First-principles data

Crystal	Space group	System	Theory	Remark	Result
ScAuZnAl	F-43m	(110)-oriented surface, 11.4 Å film	MGGAC	-	work function φ 4.24 eV
AuPS2	Pm	two-dimensional (2D) nanosheet, 2 layers	rev-vdW-DF2	doubtful	VBM depth below vacuum 4.88 eV
Sr4Te3	R-3m	(10-11)-oriented surface, 11.9 Å film	HSE06	-	computed bandgap 0.00 eV
Tl2SnTe5	Fmmm	antimony-for-tellurium substitution (Sb_Te) (4-fold site), 1 in 20	LDA	doubtful: the moment doesn't fit the electron count, so bands are partly filled on this k-mesh	computed HOMO-LUMO gap 0.000 eV
Ta2NbW5	I4/mmm	-	PET-MAD-S 1.6 (machine-learned potential)	-	wavenumber of the lowest-lying optical phonon at the Brillouin zone centre (negative if imaginary) 114.0 cm^-1
ordered Zr0.5Ti0.5Pd	P4/mmm	-	PET-MAD-S 1.6 (machine-learned potential)	-	volume 17.0 Å³ per atom
Sc6IrCo5	Cmmm	(010)-oriented surface, 6.6 Å film	HSE06	-	DOS near EF (about ±0.2 eV) 0.319 states/eV per atom; spin polarisation near the Fermi level 48.53 %; max. atomic spin moment ms 1.782 μ_B
Ca2AsH	Cmcm	bismuth-for-calcium substitution (Bi_Ca) (12-fold site), 1 in 16	r2SCAN	-	ΔE_sub 3.23 eV
Sc6MnAs2	-	(10-10) film, about 12 Å thick (on the ordered crystal's own axes), with Ti for the outermost Sc	r2SCAN	-	magnetic moment 0.06 μB per atom
Mn2Fe4CoNi2Pd3	Pmm2	-	PET-OMat-S (machine-learned potential)	-	compression modulus 152 GPa
TaCrAlC	-	(10-10)-oriented film, about 8 Å thick (on the ordered crystal's own axes), with Zr for the outermost Al	PBEsol	-	⟨dNN⟩ 2.143 angstrom; z_max − z_min of the atomic positions 6.667 angstrom; distance from a substituent to the closest unsubstituted atom of the slab 2.456 angstrom
La2GaAl2Ge	P-6m2	(11-20) surface, 8.6 Å film	TM	-	DOS near EF (about ±0.2 eV) 0.776 states/eV per atom
LiCaSb	Pnma	(001)-oriented surface, 8.2 Å film	HSE06	-	computed bandgap 1.37 eV
Pt6Ni2Al	C2/m	-	PBEsol	-	wavenumber of the lowest-lying optical phonon at the Brillouin zone centre (negative if imaginary) 66.79 cm^-1
BaGa	R-3m	neutral oxygen in an interstitial position (O_i), 28-atom cell	LDA	-	max. atomic spin moment ms 0.000 μ_B
Bi3AsSe3	P21/m	(010)-oriented surface, 6.3 Å film	HSE12s	-	VBM depth below vacuum 4.94 eV